compound & symmetry & system & functional & remark & result \\
\hline
amorphous In-Ga-Zn-O (In:Ga:Zn = 2:1:3) & - & O atom (bonded to 2 In and 2 Zn at 1.90 to 2.25 Å), defect-free, quenched sample 1 & LAK on r2SCAN geometries & such values missed their lab check; a learned potential made the glass & ¹⁷O QCC (C_Q) 1.22 MHz \\
OSG network (SiCOH) of composition Si22C22O33H66 with as many CH3 groups as silicon atoms & - & reaction Si-CH3 + HF → Si-F + CH4 of one molecule with one Si-CH3 bond, at one 1.85 Å bond picked for a low product, with the attacked Si bonded to 3 O and 1 C, and the leaving C to 3 H and 1 Si at angles of 110°, 110° and 113° to the bond & transition-state theory on r2SCAN+rVV10 & not checked against measurements; the glass is a bond-switching model; no tunnelling or back reaction & log10 of the pre-exponential factor in s⁻¹ at 25 °C, including the zero-point contribution 13.7; log10 of the reaction rate constant k in s⁻¹ at 400 °C, starting from the molecular precursor state beside the bond -1.0; log10(r/s⁻¹) for the per-bond rate r at 400 °C and an equilibrium gas pressure of 1 bar -5.7; log10 of the pre-exponential factor in s⁻¹ at 400 °C, including the zero-point contribution 12.8; log10 of the reaction rate constant k in s⁻¹ at 900 °C, starting from the molecular precursor state beside the bond 4.6; log10(r/s⁻¹) for the per-bond rate r at 900 °C and an equilibrium gas pressure of 1 bar -0.9 \\
hydrogen-terminated germanium (110) with one Ge-H bond per top-layer atom & - & etch step (*Ge)(*GeH)2GeH + H(g) → (*GeH)2GeH2 + *Ge• (H• breaking the Ge-Ge back bond), 1.36 nm² cell & rev-vdW-DF2//r2SCAN+rVV10 & not checked against measurements & product energy relative to the separated reactants -1.17 eV \\
gas-phase dissociation ZnMe(dmae) → ZnMe + dmae & - & dmae: 2-dimethylaminoethoxo & PBE0-D3(BJ)//ωB97X-D3(BJ) & not checked against measurements & 0 K bond dissociation energy 3.93 eV \\
Si(110), with one H on each top Si atom & - & reaction Si-H* + SiH3Cl → Si-Cl* + SiH4, 1.25 nm² cell, gas at 10 Pa & transition-state theory on optB88-vdW//r2SCAN+rVV10 & not checked against measurements & Arrhenius-form activation energy for release of the gaseous product from the surface at 250 °C 0.07 eV; log10 k_des (k_des in s⁻¹) for the gaseous product at 250 °C 12.0 \\
ZnInGaO4 & R3m, #160 & sulfur-for-oxygen substitution, ordered model, (1 Ga + 3 Zn)-coordinated O site, neutral & DFT (PBEsol) & its small supercell probably lowers the symmetry & interatomic separation r(S-Zn) for the 3 Zn atoms closest to S 2.22 angstrom; S–Zn bond-stretching force constant (3 nearest Zn neighbours) 7.1 eV/Å²; distance between S and its nearest Ga neighbour 2.28 angstrom; bond-stretching force constant k between S and its nearest Ga neighbor 6.9 eV/Å² \\
gaseous In(OH)3⁻ & - & doublet, anion of: trihydroxoindium & ωB97X-D3(BJ) & - & Hirshfeld charge q(In) 0.28 e; Hirshfeld group charge of each hydroxido ligand -0.43 e; Hirshfeld atomic spin population of indium 0.74; Hirshfeld N_α − N_β for each hydroxo ligand 0.09 \\
amorphous In-Ga-Zn-O (In:Ga:Zn = 1:1:2) & - & O atom (neighbours Zn at 1.85 Å (which has 3 O), Zn at 2.01 Å (4 O), Zn at 2.02 Å (4 O), In at 2.24 Å (6 O)), defect-free, quenched sample 1, 1 eV broadening, energy scale calibrated to ZnO's measured peak & LAK with a full core hole on r2SCAN geometries & such values missed their lab check; a learned potential made the glass & oxygen K-edge XAS onset (0.25 Mb cross-section threshold) 531.73 eV; normalized first moment of the O K-edge XAS spectrum over 528–548 eV 538.58 eV; O K-edge XAS peak position (1st of 4 peaks) 533.0 eV; O K-edge absorption peak energy (2nd of 4 peaks) 536.8 eV; energy of the 3rd of 4 absorption maxima at the oxygen K edge 539.2 eV; O K-edge XANES peak energy (peak 4 of 4) 546.4 eV \\